First-principles data

Ge$_{2}$Se$_{3}$ [R$\bar{3}$m, #166] / optB86b-vdW / exfoliation energy 27.3 meV/Å² / depth of a free layer's highest filled level below the vacuum's 5.26 eV / net moment of a free layer 0 μB per nm² / computed excess of a free layer's band gap over the crystal's 0.00 eV / step in the vacuum level across a free layer 0.00 eV
RbMnF$_{4}$ [P2$_{1}$/c, #14] / PBEsol+DMFT at 600 K, paramagnetic / largest instantaneous local moment along one axis by DMFT 3.98 μB / paramagnet's largest lasting local moment along one axis by DMFT 3.93 μB / gap of the paramagnet by DMFT 2.85 eV
LuFe6Sn6 [P6/mmm], (10-11) surface / r²SCAN / work function 4.42 eV
Ti$_{2}$Co$_{3}$Sn$_{2}$ [R3m, #160] / r²SCAN (remark: the magnetic order is undecided) / largest atomic moment 1.38 μB / magnetisation 0.00 T / size of the spin polarisation at Fermi level 0.00 %
Ca3MgMnO6 [R-3c] / r²SCAN+U / bulk modulus 133 GPa
RbOH [P2$_{1}$/m, #11] / r²SCAN / magnetic moment 0.00 μB per atom
ordered GaSe$_{0.5}$S$_{0.5}$ [P$\bar{3}$m1, #164] / r²SCAN+rVV10 / magnetic moment 0.00 μB per atom
Nb$_{2}$Fe$_{3}$Si [P6$_{3}$/mmc, #194] / r²SCAN / bulk modulus 179 GPa
NaCl [P6$_{3}$/mmc, #194] / the RPA on formation and cohesion (on r²SCAN's orbitals) / cohesive energy by the RPA 3.17 eV per atom / formation energy by the RPA -2.09 eV per atom; vs observed: NaCl (Fm-3m): cohesive energy 153 kcal/mol (six-coordinate structure); NaCl (phase not stated): formation enthalpy -411 kJ/mol (from Born-Haber cycle sum)
LiAg$_{2}$F$_{4}$ [Fddd, #70], (010) facet / r²SCAN / surface energy 0.41 J/m²
Sr$_{2}$GaIrO$_{6}$ [C2/m, #12] / r²SCAN / volume 11.9 Å³ per atom
Pb$_{2}$GeTeSe$_{2}$ [P3m1, #156] / r²SCAN+rVV10 / density 7.51 g/cm³ / energy above competing phases 40 meV/atom / cohesive energy 3.44 eV/atom